PBE gives Ge1 Si1 (#8) an average volume per atom of 22.0 Å^3/atom.